First-principles data

crystal	system	theory	remark	E(+4/+3) − EV in terms of the 4H-SiC valence band edge [eV]	E(+4/0) − EV in terms of the 4H-SiC valence band edge [eV]
Si vacancy with added 4 H near the interface of SiO2 on the polar faces of 4H-SiC	0.7 Å into the 4H-SiC from interface 1, the Si face, (0001), of 4H-SiC against SiO2	DFT-r2SCAN	one site in one model; one charge is only metastable; the defect moves or rebonds away from this site; includes a wider rearrangement of the stack; its depth differs with its charge; the same calculation in HSE06 missed its lab check	-0.35	-1.36